Simulation summary

α-cristobalite SiO2(101) surface with a single-silanol density of 4.9 nm⁻², reaction O-Zr(C5H5)(NMe2)2* → O-Zr(C5H5)(NMeCH2)* + HNMe2 (hydrogen transfer between ligands; following O-H* + ZrCp(NMe2)3 → O-Zr(C5H5)(NMe2)2* + HNMe2; the grafted Zr is bonded to one O of the surface), 1.63 nm² cell | r2SCAN+rVV10 | d(H–N) at the TS (bond formed): 1.33 angstrom | d(Zr–C) at the TS (bond formed): 2.44 angstrom | transition-state interatomic distance of the C–H bond broken in the reaction: 1.50 angstrom | transition-state interatomic distance of the Zr–N bond broken in the reaction: 2.19 angstrom | lower bound on the imaginary frequency of the transition state: 1420 cm⁻¹
a-Si3N4 surface bearing 4.3 NH2 groups and 4.3 NH groups per nm², reaction toluidine → C7H8N* + H* (by N-H scission, opening one of the surface's Si-N bonds; toluidine = p-toluidine), 1.16 nm² cell | r2SCAN+rVV10 (remark: one patch of a glass that a learned potential made; the slab has a lower form) | dTS(H–N) of the bond formed in the reaction: 2.03 angstrom | dTS(N–Si) of the bond formed in the reaction: 1.96 angstrom | N–H separation at the saddle point for the bond that breaks: 1.03 angstrom | N–Si separation at the saddle point for the bond that breaks: 2.64 angstrom | lower bound on the imaginary frequency of the transition state: 106 cm⁻¹ | zero-point correction to the TS energy referenced to the separated reactants: 0.06 eV
clean TiN(100), reaction HfCp2Me2 → C12H15Hf* + H* (by C-H scission, with the H going to the surface's N; HfCp2Me2 = bis(cyclopentadienyl)dimethylhafnium), 1.16 nm² cell | r2SCAN+rVV10 | dTS(H–N) of the bond formed in the reaction: 1.30 angstrom | C–H separation at the saddle point for the bond that breaks: 1.39 angstrom | lower bound on the imaginary frequency of the transition state: 1186 cm⁻¹